Computed values

Formula, Space group, Method, Result
IrZn2, No. 63, r2SCAN, elastic constant (C11) 248 GPa; elastic constant (C12) 147 GPa; elastic constant (C13) 151 GPa; elastic constant (C22) 255 GPa; elastic constant (C23) 116 GPa; elastic constant (C33) 320 GPa
C10H6Cl6N2Zn, No. 117, r²SCAN+rVV10, nearest neighbours (C–H) 1.08 Å; nearest neighbours (C–N) 1.34 Å; nearest neighbours (C–C) 1.39 Å; nearest neighbours (C–Cl) 1.73 Å; nearest neighbours (Zn–N) 2.17 Å; nearest neighbours (Zn–Cl) 2.47 Å
KNaNbOF5, Pna21, r2SCAN, "electrons per atom (filled shells, K 3p) 6.0; band centre from the valence band top (filled shells, K 3p) -9.58 eV; electrons per atom (filled shells, Nb 4d) 2.3; band centre from the valence band top (filled shells, Nb 4d) -2.86 eV; electrons per atom (filled shells, O 2p) 4.7; band centre from the valence band top (filled shells, O 2p) -0.31 eV"
TiRuPdAl, No. 99, r2SCAN, interband ε2 (3 eV) 23; interband ε2 (5 eV) 12